| formula | space group | case | functional | remark | result |
|---|---|---|---|---|---|
| zircon-type HfSiO$_{4}$ | - | silicon antisite on the hafnium site (SiHf), charge +1, spin 1/2, about C1 symmetry, nucleus: Hf with 8 O at 2.06 to 2.52 Å, 2.15 Å from the atom with the most spin | DD-PBE0 on HSE06 geometries | a lower, rearranged state exists; the isotropic part lacks core polarization | ¹⁷⁷Hf isotropic hyperfine parameter a$_{iso}$ -16.0 MHz; ¹⁷⁷Hf anisotropic hyperfine parameter b (A∥ = a + 2b) 0.32 MHz |
| gaseous Zn(acac)2(OMe2) | - | acac: acetylacetonato | PBE0-D3(BJ) | - | shortest center-to-ligand Zn-O distance 1.944 Å; longest zinc-oxygen distance from centre to ligand 2.519 Å; partial charge on the central Zn from IAO population analysis 1.53 e; q(Zn) of the central atom from Bader analysis 1.40 e |
| Si | Fd$\bar{3}$m | Si vacancy at the 30° Shockley partial dislocation, Burgers vector 1/6⟨112⟩, line along ⟨110⟩, glide plane (111), core structure: glide set, with its core atoms paired along the line, one defect per 15.4 Å of line | HSE06 on r2SCAN geometries | not checked against measurements | charge transition level ε(-1/-2) in the bulk, relative to the VBM 0.94 eV |
| amorphous In-Ga-Zn oxide (In:Ga:Zn = 4:1:1) | - | Zn atom (neighbours O at 2.03, 2.06, 2.11 and 2.12 Å; H at 1.77 Å; nearest metal In at 2.99 Å; 1.77 Å from the defect) at interstitial H (charge -1; as H on metal; nearest metals Zn at 1.8 Å, In at 1.8 Å, In at 2.8 Å, Ga at 2.9 Å and In at 3.0 Å) | r2SCAN ΔSCF | not checked against measurements; a learned potential made the glass; usually not the lowest form at this charge; without the cell's charged background, about 0.2 eV higher per unit of positive charge | XPS chemical shift ΔE$_{b}$ of the Zn 2p level relative to its mean in the defect-free film -0.09 eV |
| N on O's site in amorphous In-Ga-Zn oxide (In:Ga:Zn = 2:1:1) | - | at an O site originally bonded to Ga at 1.87 Å, In at 2.10 Å, In at 2.25 Å | DD-PBE0 | a learned potential made the glass; not checked against measurements, and a related check on crystals missed; a single hole may be bound too weakly; one site in one model | donor level (+1/0) below E$_{c}$ 0.86 eV; acceptor level (0/-1) below E$_{c}$ 1.03 eV; donor level (+1/0) above E$_{v}$ 2.34 eV; acceptor level (0/-1) above E$_{v}$ 2.17 eV |
| amorphous indium gallium oxide with an atomic In:Ga ratio of 1:5 | - | O atom (bonded to 3 Ga; 3.24 Å from the defect) at an O vacancy (charge +2; the missing O was bonded to 3 Ga; nearest metals Ga at 2.0 Å, Ga at 2.1 Å, Ga at 2.5 Å, In at 3.0 Å and Ga at 3.3 Å) | r²SCAN | such values missed their lab check; a learned potential made the glass | NQCC C_Q for ¹⁷O 6.20 MHz; asymmetry parameter η of the electric field gradient tensor 0.26 |
| initially bare Ge(100), with buckled dimers (p(2×2)), after adsorbing 4.7 Cl per nm² | - | reaction Cl(g) → Cl(surface), 1.28 nm² cell | HSE06//r2SCAN+rVV10 | r2SCAN+rVV10 missed its lab check on metals | average ΔE of reaction over the coverage range from zero to the present coverage -3.37 eV |
| the aqueous equilibrium [TeOF3(OH)2]⁻ + HF ⇌ [TeOF4(OH)]⁻ + H2O | - | - | ωB97M-V/C-PCM//B3LYP-D4 with no outer waters | not checked against measurements, and ωB97M-V/SMD's mean absolute error on binding constants is 8.1 log units | common logarithm of the reaction equilibrium constant at 25 °C 3.2 |
| amorphous indium gallium zinc oxide (In:Ga:Zn = 1:3:6 in atomic ratio) with interstitial hydrogen | - | 154-atom sample no. 7 | r2SCAN + transition-state theory | a learned potential made the glass; the activation energy is too high, to judge by measurements | log10 of the defect diffusion coefficient in cm²/s for charge state +1 at 100 °C -16.2; log10 of the defect diffusion coefficient in cm²/s for charge state +1 at 200 °C -13.1; log10 of the defect diffusion coefficient in cm²/s for charge state +1 at 300 °C -11.0; log10 of the defect diffusion coefficient in cm²/s for charge state +1 at 400 °C -9.6 |
| amorphous indium zinc oxide with an atomic In:Zn ratio of 2:1 | - | O atom (bonded to 2 In and 2 Zn; to 3 In and 2 Zn without the defect; 3.24 Å from the defect) at an O vacancy holding one H (charge +1; as H on metal; the missing O was bonded to 3 In; nearest metals In at 1.8 Å, In at 2.1 Å, In at 3.5 Å, In at 3.6 Å and In at 3.6 Å) | r²SCAN | such values missed their lab check; a learned potential made the glass; includes a lasting rearrangement of the glass | NQCC C_Q for ¹⁷O -2.66 MHz; asymmetry parameter η of the electric field gradient tensor 0.55 |
| baddeleyite-type HfO$_{2}$ | - | nitrogen-hydrogen pair (N$_\text{i}$–H$_\text{i}$), charge -1, spin 1/2, about C1 symmetry, nucleus: Hf with 7 O at 2.12 to 2.30 Å, 1 N at 2.21 Å and 1 H at 2.45 Å, 2.21 Å from the atom with the most spin | HSE06 | this charge is never the stable one | Voronoi spin population of the atom -0.011 electrons; spin-up minus spin-down s occupation in the atom's PAW sphere -0.001 electrons; p-projected spin magnetization within the atom's PAW sphere -0.001 electrons; integrated d spin density inside the atomic PAW sphere -0.009 electrons |
| gas-phase ion-pair formation e⁻ + GeMe2I → GeMe2⁺ + I⁻ + e⁻ | - | - | r2SCAN-D4//ωB97X-D3(BJ) | not checked against measurements | thermochemical threshold E$_{th}$(0 K) 6.86 eV |
| bare Mo(110) surface | - | reaction HfCl4 → HfCl3* + Cl* at a full inhibitor layer of aniline (bound by aniline → C6H6N* + ½ H2; 2.6 per nm²), less one molecule per cell,, 1.54 nm² cell, gas at 10 Pa | transition-state theory on r2SCAN+rVV10 | not checked against measurements; the product can fall back, so it assumes a further step that takes 1 s; with estimated vibrations | log10 of the net turnover frequency in s⁻¹ at 150 °C, neglecting competing reactions 1.4; log10 of the net turnover frequency in s⁻¹ at 250 °C, neglecting competing reactions 1.2; log10 of the net turnover frequency in s⁻¹ at 350 °C, neglecting competing reactions 1.0 |
| amorphous In-Ga-Zn oxide (In:Ga:Zn = 2:2:1) | - | Ga atom (bonded to 4 O; 3.45 Å from the defect) at interstitial H (charge -1; as a hydroxyl; nearest metals Ga at 2.4 Å, In at 2.6 Å, In at 2.7 Å, In at 3.2 Å and In at 3.2 Å) | r²SCAN | not checked against measurements; a learned potential made the glass; metals trap two of the electrons, and in HSE06 such forms are almost never as stable as charge +1; includes a lasting rearrangement of the glass; without the cell's charged background, about 0.2 eV higher per unit of positive charge; with the core hole its sign may differ | ΔE$_{B}$(Ga 1s, initial state) with respect to the pristine-film Ga average -0.01 eV; initial-state chemical shift of the Ga 1s XPS binding energy from the same atom's defect-free value -0.21 eV |
| near-interface O vacancy in a-Al$_{2}$O$_{3}$/β-Ga$_{2}$O$_{3}$($\bar{2}$01) | - | 1.1 Å into the β-Ga2O3 from interface 1, total charge 0, reaction: the O vacancy + H2 → 2 H on its cations | r2SCAN+rVV10 | one path at one site in one model; not checked against measurements | barrier for the forward reaction 0.24 eV; energy of the transition state relative to the final state 1.30 eV; ΔE$_{rxn}$ -1.06 eV |
| 0.25 ML O(fcc)/Ir(111)-(2×2) | - | C atom (bonded to 3 H and C) of intact adsorbed EtSH, coverage 0.98 per nm² | r2SCAN+rVV10 | - | carbon–hydrogen bond length 1.09 Å; interatomic distance between bonded C atoms 1.52 Å; height above the topmost non-hydrogen atom of the adsorbate-free surface 3.5 Å |
| Hf$_{0.5}$Zr$_{0.5}$O$_{2}$ (polar orthorhombic Pca2₁) doped with Ca on 3.12% of the cation sublattice and charge-balanced by vacancies on 1.56% of O sites | - | (001) film at 0% biaxial strain, one quasi-random Zr16Hf15CaO63 cell, lowest unconstrained path found for polarization reversal in 32 formula units | r2SCAN+rVV10 | - | volume per cation at the transition state 33.79 Å³; computed band-gap energy (at the transition state) 4.05 eV |
| amorphous In-Ga-Zn-O (In:Ga:Zn = 1:1:2) | - | O atom (neighbours Zn at 2.03 Å (which has 3 O), In at 2.11 Å (4 O), In at 2.19 Å (6 O), In at 2.25 Å (6 O); 2.56 Å from the defect) at interstitial H (charge -1; as H on metal; nearest metals Zn at 1.7 Å, In at 2.0 Å, Zn at 2.5 Å, Ga at 3.1 Å and Zn at 3.1 Å) | r2SCAN ΔSCF | not checked against measurements; a learned potential made the glass; usually not the lowest form at this charge; without the cell's charged background, about 0.2 eV higher per unit of positive charge | XPS chemical shift ΔE$_{b}$ of the O 1s level relative to its mean in the defect-free film -0.35 eV |
| amorphous InGaZnO4 | - | O atom (neighbours Ga at 1.85 Å (which has 4 O), Zn at 1.89 Å (3 O), Zn at 1.98 Å (4 O); 3.93 Å from the defect) at an O vacancy (charge +2; the missing O was bonded to 2 Ga and 1 Zn; nearest metals Zn at 1.8 Å, Ga at 2.2 Å, Ga at 2.3 Å, Zn at 2.9 Å and Zn at 3.4 Å) | r²SCAN | such values missed their lab check; a learned potential made the glass | NQCC C_Q for ¹⁷O 5.23 MHz; asymmetry parameter η of the electric field gradient tensor 0.24 |
| AlRh | Pm$\bar{3}$m | random distribution of Cu on the Al sublattice, 2.8 per 100 lattice sites, or 6% of the Al sites | PBEsol | - | typical d$_{NN}$(Cu–Cu) 4.36 Å; typical nearest-neighbor distance from Cu to Al 2.92 Å; typical nearest-neighbor distance from Cu to Rh 2.58 Å; typical d$_{NN}$(Al–Al) 2.96 Å; typical nearest-neighbor distance from Al to Rh 2.55 Å; typical d$_{NN}$(Rh–Rh) 2.95 Å |
| gas-phase reaction AlEt2Cl + HF → AlEtFCl + C2H6 | - | - | ωB97M(2)//PBE0-D3(BJ) | - | enthalpy of reaction at 298 K -189.2 kJ mol⁻¹ |
| CF$_{3}$CF$_{2}$CFCF$_{2}$CF$_{2}$CF$_{3}$⁺ (rearranged) + F + 2e⁻ channel in the electron ionization of gas-phase C$_{6}$F$_{14}$ | - | parent molecule: perfluorohexane | r2SCAN-D4//ωB97X-D3(BJ) | - | thermochemical threshold E$_{th}$(0 K) 13.96 eV |
| fluorine-modified β-Si$_{3}$N$_{4}$(10$\bar{1}$0), obtained from the clean surface by replacing 6.0 N/nm² with 3 F apiece | - | 1.32 nm² cell | r2SCAN+rVV10 | a rebuilt layer, which a real surface needn't reach; from a provisional projection | pre-modification ⟨ICOHP(Si–N)⟩ over unbroken backbonds of outward-displaced surface Si coordinated by 1 added F -8.90 eV; average ICOHP of the intact Si–N back bonds after modification for a lifted surface Si atom bonded to 1 added F -8.17 eV |
| clean Si(001)-(2×1) | - | reaction PH3(g) → PH2* + H* (dissociative adsorption; PH2 goes to the Si atom and H to the C atom) at the two atoms of one dimer (bare Si and bare C), 2.36 nm² cell | transition-state theory on rev-vdW-DF2//r2SCAN+rVV10 | r2SCAN+rVV10 missed its lab check on barriers; the adsorbed state is at another site | log10 of the surface reaction rate constant in s⁻¹, starting from the adsorbed state, at 400 °C 5.9; log10 of the surface reaction rate constant in s⁻¹, starting from the adsorbed state, at 600 °C 7.5; log10 of the surface reaction rate constant in s⁻¹, starting from the adsorbed state, at 800 °C 8.5; log10 of the surface reaction rate constant in s⁻¹, starting from the adsorbed state, at 1000 °C 9.1 |
| second transition state (TS2) in the mechanism by which HF cleaves the Ga–As bond of GaCl$_{2}$(H$_{2}$O)-AsH$_{2}$ (a cluster representing GaAs) in water | - | 3 further explicit waters, etchant at 1 mol/L, a path on which the metal first binds the new group; at this point: H transfer | B3LYP-D4/C-PCM | - | length of the Ga–As bond to the leaving group 2.429 Å; imaginary frequency magnitude 784 cm^-1 |
| wurtzite GaN | P6$_{3}$mc | antimony incorporated on the gallium sublattice (SbGa), in its lowest form at each charge | DD-r2SCAN | not checked against measurements | donor level (+1/0) above E$_{v}$ 3.02 eV; pressure coefficient of the (+1/0) transition level relative to the valence band maximum 13 meV/GPa; d(E$_{C}$ − E$_{T}$)/dp, +1/0 level 25 meV/GPa |
| shandite-type Sn$_{2}$Ni$_{3}$S$_{2}$ | - | r2SCAN structure | r2SCAN + spin-orbit coupling | - | resistivity–mean free path product for transport along a, constant-λ approximation 16.6 ×10⁻¹⁶ Ω m²; ρ₀λ product along c (constant mean free path approximation) 32.5 ×10⁻¹⁶ Ω m²; ratio λ/⟨σ⟩ of mean free path to direction-averaged conductivity (constant λ) 19.8 ×10⁻¹⁶ Ω m² |
| rutile TiO$_{2}$ | - | (101) film at +3% biaxial strain, space group P1, the ideal rutile cell's axes, single domain at 0 K and fixed strain | LDA | the same calculation in r2SCAN+rVV10 missed its lab check; undoped rutile TiO2 comes out much too soft | Tr(ε$_{static}$)/3 289; total (electronic + ionic) out-of-plane dielectric constant 254; static dielectric tensor component ε$_{aa}$ 196; total (electronic + ionic) dielectric constant along b 174; static permittivity parallel to the c axis 496 |
| polar orthorhombic (Pca21) ZrO2 with uncompensated vacancies on 3.12% of the O sites | - | stress-free, Zr32O62 cell | r2SCAN+rVV10 | not checked against measurements | bulk modulus (Voigt–Reuss–Hill average) 202 GPa; polycrystalline shear modulus in the Hill approximation 106 GPa |
| gaseous InH2(NHMe) | - | name: dihydrido(methylamido)indium | ωB97M-V//ωB97X-D3(BJ) | not checked against measurements | vertical ionization potential 8.40 eV; adiabatic ionization potential 7.83 eV; electron affinity E(optimized neutral) − E(optimized anion) 0.32 eV; E(neutral) − E(anion) at the anion's equilibrium geometry 1.07 eV |
| aqueous half-reaction [MoCl4(H2O)2] + e⁻ ⇌ [MoCl4(H2O)2]⁻ | - | - | ωB97M-V/SMD//B3LYP-D4 with 12 explicit outer waters | the method's mean absolute error on like measurements is 0.19 V | standard-state reduction potential referenced to SHE 0.83 V |
| bare Cu(111) | - | tricarbonyl(trimethylenemethane)ruthenium adsorbed on a full inhibitor layer of butylphosphonic acid (bound by BuPO3H2 → PC4H10O3* + ½ H2; 5.4 per nm²), 1.48 nm² cell, gas at 10 Pa | transition-state theory on optB88-vdW//r2SCAN+rVV10 | not checked against measurements; with estimated vibrations | log₁₀ of the equilibrium fractional surface coverage of the undissociated molecule at 250 °C, reactions excluded -9.7 |